Simulation summary

- amorphous Al2O3 with 7.2 F per nm², F atom (bonded to Si, and to Al of the surface; F-Si 1.81 Å, F-surface Al 1.76 Å; one of 2 alike) of intact adsorbed SiF4, coverage 0.90 per nm²: r2SCAN on r2SCAN+rVV10 geometries (remark: one small patch, and a learned potential made the glass; the surface is metastable, as it has a lower form; at best metastable, as a reacted form is lower; a bond of the surface opens) Q$_{Bader}$ of F (ground state) -0.87 e, Bader charge on F in the core-hole state, including the charge of the hole -0.05 e, extra electrons in the adsorbate's Bader volumes with the core hole relative to the ground state (overestimate of charge transfer) 0.17, full span of initial-state F 1s XPS shifts within the set of like atoms (highest − lowest) 0.37 eV
- initially bare Si0.5Ge0.5(100), with buckled dimers (p(2×2)), after adsorbing 1.6 HF per nm², 1.23 nm² cell: RPBE//r2SCAN+rVV10 (remark: one random arrangement of the alloy; r2SCAN+rVV10 missed its lab check on level shifts) shift of the vacuum level from the unmodified surface, relative to the potential deep in the slab 0.36 eV
- reaction Al(acac)Cl* → AlCl* + acac* on Al-terminated θ-CuAl2(001), acac: acetylacetonate: harmonic transition-state theory on optB88-vdW//rev-vdW-DF2 (remark: the same calculation in rev-vdW-DF2 missed its lab check on barriers; the surface itself rearranges; DFT didn't follow the whole path) log10 of the forward rate constant in s⁻¹ at 200 °C 4.5, log10 of the forward rate constant in s⁻¹ at 300 °C 5.9, log10 of the forward rate constant in s⁻¹ at 400 °C 7.0, lg(k$_{rev}$/s⁻¹) at 300 °C, site-normalised, unit coverages 11.4
- amorphous Si3N4 with 4.3 NH2 and 4.3 NH per nm², reaction NH2* + aniline → NHPh* + NH3 (surface group's replacement), 1.16 nm² cell: r2SCAN+rVV10 (remark: its edge-sharing tetrahedra may be unusually reactive; one patch of a glass that a learned potential made) zero-point contribution to the reaction energy, with reactants and products each at infinite separation -0.08 eV
- alpha-quartz SiO2 in P3221, vacancy of O, net spin 0 μB at charge 0 and 1 μB at charge -1: DD-r2SCAN (remark: the same atoms are lower as another defect; from an extrapolated curve; such barriers missed their lab check, and real ones can be far lower) classical electron capture barrier at charge 0 from the configuration coordinate diagram 0.14 eV, electron capture barrier from Marcus theory (initial charge state 0) 0.13 eV
- oxygen vacancy near the a-HfO$_{2}$/a-InGa$_{3}$Zn$_{2}$O$_{8}$ interface, 1.4 Å into the amorphous InGa3Zn2O8 from interface 1, total charge +1, reaction: H in the O vacancy → the vacancy + H on a nearby anion: r2SCAN (remark: one path at one site in one model; not checked against measurements) energy barrier from the initial state to the transition state 0.77 eV, backward barrier 1.32 eV, ΔE$_{rxn}$ -0.55 eV
- 3C-silicon carbide in #216, interstitial H atom (H$_{\mathrm{i}}$): DD-RSH-CAM (remark: this method missed its lab check) most positive thermodynamically stable charge state 1 e, lowest thermodynamically stable charge state -1 e
- Ir_n cluster (n = 2) on a clean wurtzite ZnO(10$\bar{1}$0) slab, unreacted with the surface: r2SCAN+rVV10 (remark: this method missed its lab check; rests on an intact structure that is metastable against reacting with the surface) energy of the heaped or upright form less the flat-lying form 1.19 eV
- Ta4N3 in I4/mmm, Mo on Ta's site, an ordered alloy, the lowest of the inequivalent sites: r2SCAN QTAIM atomic charge q(Mo) 0.79 e, atomic magnetic moment of molybdenum 0.0 μB, relaxation volume -1.8 Å^3, shortest molybdenum-nitrogen distance 2.14 Å
- bare amorphous InGaZnO4, etch step COF2(g) → COF (on 1 Ga and 1 O) + F (on 2 Zn) (COF2 breaking its C-F bond), 1.16 nm² cell: r2SCAN+rVV10 (remark: one patch of a glass that a learned potential made; the saddle covers only a later part of the step) dipole change Δμ per cell along the outward surface normal (TS minus starting surface) -0.15 e Å
- dissociative attachment of a free electron to AlF(OH)$_{2}$ (gas phase, products Al(OH)$_{2}$⁻ and F): CCSD(T)//ωB97X-D3(BJ) (remark: not checked against measurements) 0 K thermochemical limit for the reaction 5.34 eV
- β-Ga2O3 in C2/m, Cl on O's site next to N on O's site, in its lowest form at each charge: r2SCAN (remark: the supercell may bias an open shell's anisotropy; not checked against measurements) lowest eigenvalue of the elastic dipole tensor in charge state +1, with the Fermi level at the VBM (positive for lattice expansion) 11.3 eV, middle principal elastic dipole moment at charge +1, Fermi level at VBM (sign convention: positive expands the crystal) 14.9 eV, maximum eigenvalue of the elastic dipole tensor P$_{ij}$ for q = +1 and E$_{F}$ = E$_{VBM}$ (positive = expansive) 15.1 eV
- the reaction CH3CC* → CH2CC* + H* on Si-terminated hexagonal MoSi2(10-11): harmonic transition-state theory on optB88-vdW//rev-vdW-DF2 (remark: the same calculation in rev-vdW-DF2 missed its lab check on barriers) log10 of the forward rate constant in s⁻¹ at 200 °C -0.8, log10 of the forward rate constant in s⁻¹ at 300 °C 1.6, log10 of the forward rate constant in s⁻¹ at 400 °C 3.3, lg(k$_{rev}$/s⁻¹) at 300 °C, site-normalised, unit coverages 6.0
- single In atom on Se-deficient freestanding monolayer 1T-PtSe$_{2}$, with a closest pair of Se atoms removed from the top and bottom surfaces: RPBE on r2SCAN+rVV10 geometries (remark: not checked against measurements; may not be converged; leaving the opening costs more) out-of-plane migration barrier through the layer, starting at the deepest site 0.91 eV
- rutile TiO$_{2}$ with 5 Ti replaced by Sn in a supercell of 8 formula units, one quasi-random cell, stress-free, space group Imm2: PBEsol (remark: not checked against measurements) computed VBM–CBM gap 1.99 eV
- initially adsorbate-free monoclinic HfO$_{2}$($\bar{1}$11) after uptake of 1.5 HCl per nm², 1.31 nm² cell: r2SCAN+rVV10 broken back-bond count per simulation cell 0.0
- Sn-doped polar orthorhombic (Pca2_1) HfO$_{2}$ with Sn on 6.25% of the cation sites and uncompensated vacancies on 1.56% of the O sites, stress-free, one quasi-random Hf30Sn2O63 cell, single domain, axis 1 the long one and 3 along the polarization as counted from fluorite: r2SCAN+rVV10 (remark: not checked against measurements) elastic tensor component C$_{44}$ 93 GPa, elastic tensor component C$_{55}$ 90 GPa, elastic tensor component C$_{66}$ 128 GPa
- the gas-phase dissociation BFBr2 → BFBr + Br: CCSD(T)//ωB97X-D3(BJ) (remark: not checked against measurements) 0 K bond dissociation energy 4.27 eV
- substitutional N at the O site in a-InGaZnO with In:Ga:Zn = 1:3:2, at an O site originally bonded to Ga at 1.85 Å, Ga at 1.87 Å, Ga at 1.89 Å: r2SCAN (remark: a learned potential made the glass; not checked against measurements, and a related check on crystals missed; a single hole may be bound too weakly; one site in one model) (+1/0) CTL below the CBM 1.33 eV, (0/−1) CTL below the CBM 1.03 eV, (+1/0) CTL above the VBM 0.26 eV, (0/−1) CTL above the VBM 0.56 eV
- CH$_{3}$CH(CH$_{2}$)CH$_{3}$ ligand loss from Al(CH$_{3}$CH(CH$_{2}$)CH$_{3}$)Br$_{2}$* to give AlBr$_{2}$* and CH$_{3}$CH(CH$_{2}$)CH$_{3}$* on aluminum-terminated γ-TiAl(110): harmonic transition-state theory on r2SCAN+rVV10//rev-vdW-DF2 (remark: the same calculation in rev-vdW-DF2 missed its lab check on barriers; the saddle has no imaginary mode on a rigid slab; the slab's lower magnetic state isn't used) log10 of the forward rate constant in s⁻¹ at 200 °C 8.8, log10 of the forward rate constant in s⁻¹ at 300 °C 9.4, log10 of the forward rate constant in s⁻¹ at 400 °C 9.8, lg(k$_{rev}$/s⁻¹) at 300 °C, site-normalised, unit coverages 11.6, log10 of the reactive uptake coefficient per gas-surface collision at T = 300 °C 0.0
- clean TiN(100), reaction [CH3O]* + Ru(EtCp)2 → EtCp* + [CH3O]Ru(EtCp)* (Ru(EtCp)2 = bis(ethylcyclopentadienyl)ruthenium) at a full inhibitor layer of trimethoxy(phenyl)silane (bound by SiPh(OMe)3 → SiC8H11O2* + CH3O*; 1.1 per nm²), less one molecule per cell,, 1.78 nm² cell, gas at 10 Pa: transition-state theory on optB88-vdW//r2SCAN+rVV10 (remark: not checked against measurements; an unconfirmed saddle; its electronic state is in doubt; with estimated vibrations) lg(k/s⁻¹) for the reaction starting from the adsorbed state, 250 °C -11.7
- cubic IrAl in #221, Si substituting for Ir at the (110) antiphase boundary, with a shift of 1/2[1-11], after sliding sideways from the ideal structure: PBEsol on r2SCAN geometries (remark: not checked against measurements) E$_{seg}$ at the site nearest the fault plane, negative for binding -1.156 eV
- Si–C bond scission in Si(OSiH$_{3}$)(OH)$_{2}$-CH$_{3}$, a molecular model of low-k organosilicate glass, via acidic hydrolysis with H$_{3}$O⁺ in water, 3 further explicit waters, etchant at 1 mol/L, an alternative to the lowest path found, direct path with no adduct: PBE0-D3(BJ)/SMD//B3LYP-D4 (remark: this method missed its lab check; probably too high, as the hydronium must stay beside the bond) Gibbs free energy barrier at 25 °C (largest rise from the reactants or any preceding minimum) 181.4 kJ/mol
- formation of the As(SH)$_{2}$⁻ product ion from gas-phase As(SH)$_{3}$⁻ by SH loss: ωB97M-V//ωB97X-D3(BJ) (remark: not checked against measurements) ΔE of dissociation at 0 K 1.58 eV
- monoclinic (P21/c) Hf0.5Zr0.5O2 with N on 1.56% of the anion sites and F on 1.56% of the anion sites, stress-free, one quasi-random Hf16Zr16O62NF cell: r2SCAN+rVV10 ECN of Hf 6.7, average first-shell bond length of Hf 2.130 Å, ECN of Zr 6.7, average first-shell bond length of Zr 2.140 Å, ECN of O 3.4, average first-shell bond length of O 2.135 Å
- HfCl4 adsorbed on bare monoclinic ZrO2(-111), coverage 0.75 per nm², intact: r2SCAN+rVV10 (remark: partly dissociated, with a bond stretched by over 18%) surface deformation energy 2.42 eV, E$_{def}$(adsorbate) 2.98 eV, interaction energy (E$_{int}$) of the distorted fragments, adsorbate and surface -8.82 eV, nonlocal correlation contribution to the adsorption energy (dispersion) -0.67 eV, adsorption-induced change in zero-point energy 0.02 eV, ω$_{max}$ of the adsorbate (harmonic) 370 1/cm
- electron-impact ion-pair formation from gas-phase Ni(CO)$_{2}$(PF$_{3}$) yielding Ni(CO)$_{2}$⁺ and PF$_{3}$⁻: r2SCAN-D4//ωB97X-D3(BJ) (remark: not checked against measurements; the double hybrid and the other functionals disagree) 0 K thermochemical limit for the reaction 9.97 eV
- cubic Ir (iridium) in #225, isolated 1.78 nm thick (111) slab, 8 atomic layers, with 7.8 H atoms/nm² adsorbed in an ordered layer on the top face, 300 K, current along [1-21]: RPBE on rescaled r2SCAN geometries (remark: not checked against measurements) G$_{ball}$/W (ΔE$_{F}$ = -0.2 eV) 35.1 G₀/nm, G$_{ball}$/W (ΔE$_{F}$ = -0.1 eV) 34.4 G₀/nm, G$_{ball}$/W (ΔE$_{F}$ = +0.1 eV) 32.9 G₀/nm, G$_{ball}$/W (ΔE$_{F}$ = +0.2 eV) 34.5 G₀/nm
- hexagonal YZn$_{5}$ in #191, r2SCAN structure: PBEsol + Boltzmann transport with a constant relaxation time (remark: the same calculation in r2SCAN missed its lab check on Hall coefficients for a constant mean free path) 295 K ordinary Hall coeff. (low field, B along a, − for electrons, + for holes) 2.66 ×10⁻¹⁰ m³/C, initial slope dρ_H/dB of the ordinary Hall resistivity at 295 K for B ∥ c (negative if electron-like) 4.02 ×10⁻¹⁰ m³/C, low-field ordinary Hall constant at 295 K, averaged over field directions (positive if hole-like) 3.11 ×10⁻¹⁰ m³/C
- added Sn atom in a-W$_{4}$N, relaxed from the largest voids, mean over sites: r2SCAN (remark: not checked against measurements; a learned potential made the glass) solution energy with respect to elemental bulk Sn 2.13 eV
- wurtzite ZnO with 4.17% Na and 4.17% In on the cation sublattice, stress-free, one quasi-random Zn44Na2In2O48 cell: r2SCAN+rVV10 (remark: not checked against measurements) v$_{L}$ along c at constant D 6.26 km s⁻¹
- reaction Ni(EtCp)2(g) + 2 SiH4(g) → NiSi2(s) + 2 cyclo[C(CCH2)CHCHCHCH](g) + 7 H2(g): rev-vdW-DF2 (remark: this method missed its lab check, putting depositions too far uphill) ΔE$_{el}$ for the reaction 3.81 eV, reaction free energy at 200 °C with each gas at 1 bar -0.66 eV, reaction free energy at 300 °C with each gas at 1 bar -1.41 eV, reaction free energy at 400 °C with each gas at 1 bar -2.17 eV